Computed values

Formula  Symmetry  Case  Functional  Remark  Result
rhombohedral CdN₂Si  No. 160  keeping the ZnSiN₂ lattice  PBE  without LO-TO splitting  maximum zone-center phonon frequency (no LO-TO splitting) 1192 cm⁻¹
rhombohedral CNTiV  No. 160  [11̄00] axis strained uniaxially by -2%  PBEsol  -  a 2.905 Å; c 14.57 Å; calculated density 5.770 g/cm^3; mean NN distance 2.051 Å; shortest Ti–neighbor distance in the first coordination shell 2.079 Å; maximum first-shell bond length around titanium 2.111 Å
orthorhombic InO₆PPb₂  No. 25  -  rev-vdW-DF2  -  electron band mass 0.31 m₀
InB4Sb5  R3m  -  PBEsol  -  formation energy 0.40 eV per atom
monoclinic NbW  No. 11  -  PBE  -  average DOS within approximately ±0.2 eV of the Fermi level 0.675 states/eV per atom
LiCaSnNbO6  F-43m  -  PBEsol  -  calculated density 4.691 g/cm^3; mean NN distance 2.132 Å; a 7.949 Å; ⟨d⟩ from the Sn site to its 6 NNs 2.020 Å
wurtzite InP  -  [11̄00] axis strained uniaxially by +1.6%  PBE  -  E_strain 1.734 meV per atom; uniaxial stress σ (positive in tension) 1.363 GPa
rhombohedral ordered In₀.₅Ga₀.₅P₀.₅As₀.₅  No. 160  -1.2% isotropic strain within the (0001) plane  LDA  -  calculated bandgap 0.00 eV